DFT results

Calculations on Mg on B's site next to Mg on B's site in BN in F-43m (charge 0, spin 1, about C2v symmetry, nucleus: N with 2 B at 1.46 to 1.47 Å and 2 Mg at 1.86 Å, with the most spin) with HSE06 hybrid DFT (remark: probably depends on the cell's size) yield a principal component of A(¹⁴N) with the smallest absolute value of -4.67 MHz, a ¹⁴N A-tensor eigenvalue of intermediate magnitude of -5.70 MHz, a ¹⁴N hyperfine A-tensor eigenvalue with the largest absolute value of 37.6 MHz and a core-polarization correction to the ¹⁴N Fermi-contact hyperfine coupling of -14.9 MHz.
Calculations on the zinc-zinc pair (Zn_{Al}–Zn_{Al}) in wurtzite AlN in No. 186 (charge -1, spin 1/2, about Cs symmetry, nucleus: N with 3 Al at 1.85 to 1.87 Å and 1 Zn at 2.04 Å, 3.12 Å from the atom with the most spin) with HSE06 hybrid DFT yield a principal component of A(¹⁴N) with the smallest absolute value of 1.87 MHz, a ¹⁴N A-tensor eigenvalue of intermediate magnitude of 1.92 MHz, a ¹⁴N hyperfine A-tensor eigenvalue with the largest absolute value of 20.8 MHz and a core-polarization correction to the ¹⁴N Fermi-contact hyperfine coupling of -6.25 MHz.
With HSE06 hybrid DFT, we obtain for the iron-aluminum pair (Fe_{Ga}–Al_{Ga}) in wurtzite GaN (charge 0, spin 5/2, about C1 symmetry, nucleus: N with 3 Ga at 1.95 Å and 1 Fe at 1.97 Å, 1.97 Å from the atom with the most spin) a principal component of A(¹⁴N) with the smallest absolute value of 4.13 MHz, a ¹⁴N A-tensor eigenvalue of intermediate magnitude of 4.14 MHz, a ¹⁴N hyperfine A-tensor eigenvalue with the largest absolute value of 7.04 MHz and a core-polarization correction to the ¹⁴N Fermi-contact hyperfine coupling of -1.51 MHz.
Calculations on the titanium-silicon pair (Ti_{Si}–Si_{N}) in beta-Si₃N₄ (charge +2, spin 3/2, on the N site with 3 Si at a mean 1.74 Å, about Cs symmetry, nucleus: N with 3 Si at 1.74 to 1.76 Å and 1 Ti at 2.75 Å, 2.75 Å from the atom with the most spin, mean of 2 alike) with HSE06 hybrid DFT (remark: the ground state is unsure) yield a principal component of A(¹⁴N) with the smallest absolute value of 4.33 MHz, a ¹⁴N A-tensor eigenvalue of intermediate magnitude of 4.62 MHz, a ¹⁴N hyperfine A-tensor eigenvalue with the largest absolute value of 6.37 MHz and a core-polarization correction to the ¹⁴N Fermi-contact hyperfine coupling of -0.34 MHz.